| Crystal | Method | Remark | ΔE_rxn (species adsorbed separately) [eV] |
|---|---|---|---|
| the reaction BH2Cl* → BH2* + Cl* on Mo(111) | r²SCAN+rVV10//rev-vdW-DF2 | not checked against measurements | -1.32 |
| CCHCHCHCH(C)O* dissociation to CCHCCHCH(C)O* + H* at the (10-15) surface of ruthenium | r²SCAN+rVV10//rev-vdW-DF2 | not checked against measurements | 0.38 |